Calculated properties

orthoferrite YbFeO3 (space group Pnma)
functional: HSE06+D3
static dielectric constant: 26.0